DFT results

Ti₈NiZn₃ (space group P4/mmm, no. 123) | LDA (remark: doubtful: it includes the strain energy of another functional's geometry) | ΔH_f -0.19 eV per atom
nevskite (bismuth monoselenide) (space group P3̄m1, no. 164) | vdW-DF3-opt2 | ΔH_f -0.32 eV per atom; vs experiment: formation enthalpy = -0.2389 eV/atom (298.15 K)
AuZn (space group P2₁/m, no. 11) | HSE06 | ΔH_f -0.24 eV per atom; vs experiment: AuZn (Pm-3m): formation enthalpy = -46.1 kJ/mol (298 K)
Na2BaIrO4 (space group I-4m2) | r2SCAN | ΔH_f -1.77 eV per atom